crystal, space group, system, method, remark, result, measured
AuNi2VS4, P-42m, on the lattice of AgNi2VS4, PBEsol+DMFT, -, largest lasting moment of a d shell in the paramagnet 0.410 μB; largest instantaneous moment of a d shell 1.768 μB; mass enhancement of the quasiparticles 1.845, -
O1 Sn1, "Pmn21, No. 31", +4.5% [100]/[001] shear strain, HSE06+D3(BJ), doubtful, hole mass (harmonic mean over directions) 0.664 m_e, -
TaSi2, Pnma, on the lattice of MoSi2, LAK, -, reflectance at 589 nm 38.31 %; refractive index at 589 nm 3.204; extinction coefficient at 589 nm 1.761; refractive index at 193 nm 2.728; extinction coefficient at 193 nm 3.182, unstrained TaSi2 (P6222): refractive index = 3.607
La2 O4 Rb1 Tl1, "P-6m2, No. 187", -, optB88-vdW, -, volume 19.7 Å³ per atom, -
In11 Ti5, "P4mm, No. 99", -, DFT-LDA, doubtful: it includes the strain energy of another functional's geometry, energy of formation -0.16 eV per atom, -
Co1 Ti7, "Im-3m, No. 229", -, GGA-PBEsol, -, volume 15.3 Å³ per atom, -
Ca1 O6 Sr1 Ti2, "I-42m, No. 121", external pressure of 4 GPa, rigid-ion Morse (force field), -, volume 11.4 Å³ per atom, -
Fe1 Ni3 S4, "P-43m, No. 215", ε_biax = +1% in the (001) plane, GGA-PBEsol, -, net moment 0.07 μB per atom, -